## AlN (0001) face with adsorbed fluorine (F/top-layer Al atomic ratio = 0.75), Cl atom (bonded to Al, and to Al of the surface) of intact adsorbed AlMe2Cl, coverage 1.00 per nm²
r²SCAN+rVV10 results
remark: the slab has an unscreened polarization field; at best metastable, as a reacted form is lower; a bond of the surface opens
bond distance R(Cl–Al): 2.26 Å
Cl–Al bond length to the surface: 2.27 Å
Δz above the uppermost heavy atom of the adsorbate-free surface: 0.5 Å

## pristine (0001) facet of α-phase Al2O3, Cl atom (bonded to Al of the surface) of intact adsorbed SnCl4, coverage 0.73 per nm²
r²SCAN+rVV10 results
remark: partly dissociated, with a bond stretched by over 18%; at best metastable, as a reacted form is lower
Cl–Al bond length to the surface: 2.20 Å
Δz above the uppermost heavy atom of the adsorbate-free surface: 2.5 Å